DFT results

Hg3ZnSe2TeS (Pm), -2% biaxial strain in the (001) plane | GGA-PBEsol | theoretical Eg: 0.0 eV
GaTaSe4 (Cmmm) | PET-OMat-S (machine-learned potential) (remark: without LO-TO splitting) | highest phonon wavenumber at q = 0 (without LO–TO splitting): 231 cm^-1
Bi5SbS9, 2D slab, both in-plane lattice constants changed by +3% | GGA-PBE | strain energy: 12.39 meV per atom | mean in-plane 2D stress (positive = tensile): 2.296 N/m
SnCuPd2 (P-6m2) | GGA-PBE | formation energy from the elements: -0.1 eV per atom
Ba2ZrTiSe6 (P-3m1), on the lattice of Ba2ZrTiS6 | GGA-PBE | theoretical Eg: 0.0 eV
CdHgOSe (P3m1) | GGA-PBEsol | theoretical Eg: 0.0 eV
Cr3Si-type OsMo3, +2.4% biaxial strain parallel to (001), zero out-of-plane strain | PET-OMat-S (machine-learned potential) | strain energy: 33.45 meV per atom | avg. in-plane stress (+ = tension): 13.71 GPa
Si5C4Ge (P3m1) | GGA-PBEsol | formation energy from the elements: 0.0 eV per atom